Computed values

Cs2TaBr6(110) slab [Fm-3m], slab thickness = 11.3 Å by r²SCAN+SOC => work function 3.84 eV
PtSi(110) slab [I4/mcm], slab thickness = 11.6 Å by AM05 => work function 4.11 eV [measured: PtSi (Pnma): work function 5.4 eV (300 K)]
PuIn [P4/mmm], (110) surface, 8.8 Å film by GGA-PBEsol => work function 3.62 eV
Pd2Au(001) slab [C2/c], slab thickness = 9.2 Å by OFR2 => work function 5.29 eV
Ti2RuSi2(100) slab [P4/mbm], slab thickness = 12.3 Å by N12 => work function 4.01 eV
Ta5Te2 [I4/mmm], isolated sheet, 1 monolayer by HSE06+D3(BJ) (remark: doubtful) => work function 3.86 eV
Sc6RhAs2(10-10) slab [P-62m], slab thickness = 6.3 Å by GGA-PBEsol => work function 3.17 eV
Au2Zn2In(100) slab [P4/mbm], slab thickness = 7.8 Å by r²SCAN => work function 4.44 eV
NiAuIn2(11-20) slab [P-3m1], slab thickness = 8.3 Å by MS0 => work function 4.28 eV
Si2Te3 [P-31m], isolated sheet, 3L by DFT-LDA => work function 4.84 eV
Tl2WCl4Br2(110) slab [C2/m], slab thickness = 11.4 Å by rev-vdW-DF2 => work function 4.66 eV
Zr4NbPd3(110) slab [P4/mmm], slab thickness = 9.6 Å by r²SCAN => work function 3.91 eV
ZrCoPt2, (100) surface slab, approximately 8 Å in thickness, {110}-oriented with respect to the parent tetragonal axes by GGA-PBEsol => work function 4.42 eV
PtAu2 [P-3m1], (0001) surface, 14.1 Å film by GGA-PBEsol (remark: doubtful) => work function 5.47 eV
NbW2(010) slab [Cmmm], slab thickness = 13.5 Å by HISS => work function 4.74 eV
Tb2BiO2(101) slab [I4/mmm], slab thickness = 3.7 Å by GGA-PBEsol => work function 3.47 eV
Mg3TiRh4(10-10) slab [R-3m], slab thickness = 5.0 Å by DFT-LDA => work function 3.80 eV
SrPd2Si2, (100) surface slab, ca. 8 Å thick, outermost palladium exchanged for platinum by r²SCAN => work function 3.86 eV
YIrGa(001) slab [Pnma], slab thickness = 15.4 Å by SCAN+rVV10 => work function 3.05 eV
ScZrSnC(11-20) slab [P-6m2], slab thickness = 6.7 Å by HSE => work function 3.03 eV
Sc3Mn2PdGe3 [Amm2], (010) surface, 16.9 Å film by GGA-PBEsol (remark: not the ground state) => work function 3.54 eV
BaMnPF(100) slab [P4/nmm], slab thickness = 7.9 Å by mBEEF => work function 3.00 eV
Pt2Ni8Ga(110) slab [C2/m], slab thickness = 6.9 Å by HSE (remark: doubtful: the run may have ended in a false, metastable or unconverged electronic or spin state) => work function 4.32 eV
ZrW2MoN2(110) slab [P4mm], slab thickness = 4.3 Å by rev-vdW-DF2 => work function 4.14 eV
Ti3Fe2Pd, (110) film, about 8 Å thick (on the ordered crystal's own axes) by HSE => work function 4.40 eV
Ni5Si, (010) surface slab, approximately 11 Å thick by MS1 (remark: doubtful) => work function 4.24 eV
Mg4In4Sn(001) slab [I4/mmm], slab thickness = 8.8 Å by HSEsol => work function 3.96 eV
Sc6ZnSe5 [C2/m], (010) surface, 17.2 Å film by r²SCAN => work function 2.92 eV
TaCu2(11-20) slab [P6/mmm], slab thickness = 4.2 Å by HSE => work function 4.61 eV
LaAg2Si2(100) slab [I4/mmm], slab thickness = 6.4 Å by HSEsol => work function 3.89 eV
Lu2CAt2 [P-3m1], sheet, 1 layer by r²SCAN+SOC (remark: doubtful) => work function 3.85 eV
SrPdAuSi2 [I-4m2], (100) surface, 4.3 Å film by r²SCAN (remark: doubtful) => work function 3.67 eV